{"compound": "HfTi3Sb2As2", "space_group": "P3m1", "method": "r2SCAN", "shear modulus μ [GPa]": 66.5, "modulus of elasticity [GPa]": 167, "ν": 0.26, "mass per unit volume [g/cc]": 7.51, "bulk modulus [GPa]": 113, "universal anisotropy": 0.90}
{"compound": "wurtz-stannite copper zinc silicon sulfide", "method": "r2SCAN", "shear modulus μ [GPa]": 38.5, "modulus of elasticity [GPa]": 101, "ν": 0.31, "mass per unit volume [g/cc]": 4.04, "bulk modulus [GPa]": 86.5, "universal anisotropy": 0.25, "observed": "density = 3.97 g/cm³ (orthorhombic wurtz-stannite, calculated from X-ray cell)"}
{"compound": "NiAs-type PtBi", "space_group": "P63/mmc", "method": "r2SCAN", "shear modulus μ [GPa]": 31.9, "modulus of elasticity [GPa]": 87.8, "ν": 0.38, "mass per unit volume [g/cc]": 14.6, "bulk modulus [GPa]": 118, "universal anisotropy": 0.56}
{"compound": "HfAgAuIn", "space_group": "F-43m", "method": "r2SCAN", "shear modulus μ [GPa]": 27.6, "modulus of elasticity [GPa]": 77.4, "ν": 0.40, "mass per unit volume [g/cc]": 13.1, "bulk modulus [GPa]": 134, "universal anisotropy": 9.8}
{"compound": "Mg2TeSe", "space_group": "R-3m", "method": "r2SCAN", "shear modulus μ [GPa]": 38.4, "modulus of elasticity [GPa]": 94.0, "ν": 0.22, "mass per unit volume [g/cc]": 4.53, "bulk modulus [GPa]": 56.9, "universal anisotropy": 0.01}
{"compound": "C10H9Mo2N3O8", "space_group": "P-1", "method": "r2SCAN+rVV10", "shear modulus μ [GPa]": 9.5, "modulus of elasticity [GPa]": 25.0, "ν": 0.32, "mass per unit volume [g/cc]": 2.43, "bulk modulus [GPa]": 19.2, "universal anisotropy": 11}
{"compound": "Zn2SnF6", "space_group": "P-31m", "method": "r2SCAN", "shear modulus μ [GPa]": 22.9, "modulus of elasticity [GPa]": 62.6, "ν": 0.36, "mass per unit volume [g/cc]": 4.80, "bulk modulus [GPa]": 74.0, "universal anisotropy": 1.2}
{"compound": "V5CrAl2", "space_group": "I4/mmm", "method": "r2SCAN", "shear modulus μ [GPa]": 97.5, "modulus of elasticity [GPa]": 242, "ν": 0.24, "mass per unit volume [g/cc]": 5.50, "bulk modulus [GPa]": 154, "universal anisotropy": 0.17}
{"compound": "Na2Li3FeO4", "space_group": "Pnnm", "method": "r2SCAN+U", "shear modulus μ [GPa]": 47.1, "modulus of elasticity [GPa]": 117, "ν": 0.24, "mass per unit volume [g/cc]": 2.90, "bulk modulus [GPa]": 74.5, "universal anisotropy": 0.18}
{"compound": "tetragonal Rh2CoGa", "space_group": "#123", "method": "r2SCAN", "shear modulus μ [GPa]": 86.1, "modulus of elasticity [GPa]": 228, "ν": 0.32, "mass per unit volume [g/cc]": 10.5, "bulk modulus [GPa]": 216, "universal anisotropy": 0.81}
{"compound": "monoclinic MgCoZn11", "space_group": "#12", "method": "r2SCAN", "shear modulus μ [GPa]": 29.4, "modulus of elasticity [GPa]": 79.6, "ν": 0.35, "mass per unit volume [g/cc]": 7.08, "bulk modulus [GPa]": 90.3, "universal anisotropy": 1.7}
{"compound": "tetragonal Sr5Si2P", "space_group": "#140", "method": "r2SCAN", "shear modulus μ [GPa]": 25.7, "modulus of elasticity [GPa]": 62.5, "ν": 0.22, "mass per unit volume [g/cc]": 3.53, "bulk modulus [GPa]": 36.2, "universal anisotropy": 0.26}